DFT results

Crystal	Symmetry	Case	Method	Result
NiZr₂P	P2₁/m	+1.6% biaxial strain parallel to (001)	DFT-PBE	longest distance from Zr to its first shell of neighbours 2.866 Å; strain normal to the (001) plane -1.401 %
MnNiSSe	-	sheet	DFT-PBEsol	density of states within about 0.2 eV of the Fermi level 0.500 states/eV per atom